[GGA-PBEsol] Cd4HgZnTe6 (P3m1): formation energy = -0.33 eV per atom
[LDA] MgGa3O (Pm-3m, cubic): formation energy = -0.29 eV per atom
[r2SCAN+D3(BJ)] SrInAgSe3 (Cmcm, orthorhombic): formation energy = -1.04 eV per atom
[BLYP] TaNS (C2/m) (remark: doubtful: it includes the strain energy of another functional's geometry): formation energy = -0.89 eV per atom
[RPA@r2SCAN] LiO (P-6m2) (remark: doubtful: it includes the strain energy of another functional's geometry): formation energy = -1.58 eV per atom; vs measured: LiO (P63/mmc): formation enthalpy = -1.65 eV/atom (298 K)
[PET-MAD-S 1.6 (machine-learned potential)] ordered Cd0.75Hg0.25Se0.25S0.5Te0.25 (Cm, monoclinic): formation energy = -0.61 eV per atom
[WC] Ti3GaN (P4/mbm) (remark: doubtful: it includes the strain energy of another functional's geometry): formation energy = -1.21 eV per atom
[r2SCAN+D3(BJ)] SnHfTa2S8 (P2/m, monoclinic): formation energy = -1.20 eV per atom